[r2SCAN] Sb/SiGe(100) contact: interfacial energy = 0.63 J/m^2
[r2SCAN] Au/BP(001) contact: interfacial energy = 0.86 J/m^2
[r2SCAN] Rh2Sn/AlGaN2(000-1) contact: interfacial energy = 1.97 J/m^2
[r2SCAN] Pt on SiGe(001): interfacial energy = -4.13 J/m^2
[r2SCAN] Pd5In3/ZnSe(001) contact: interfacial energy = 0.91 J/m^2
[r2SCAN] W2B/ZnO(0001) contact: interfacial energy = 1.54 J/m^2
[r2SCAN] Mo3Si/CdTe(001) contact: interfacial energy = 1.36 J/m^2
[r2SCAN] Pb/InGaAs2(110) contact: interfacial energy = 0.51 J/m^2
[r2SCAN] Gd3Si5/InGaAs2(110) contact: interfacial energy = -0.17 J/m^2
[r2SCAN] Ni2B on Si(111): interfacial energy = 0.41 J/m^2
[r2SCAN] Zr2Rh on InP(001): interfacial energy = -0.76 J/m^2
[r2SCAN] NbNi3/AlGaN2(0001) contact: interfacial energy = 2.09 J/m^2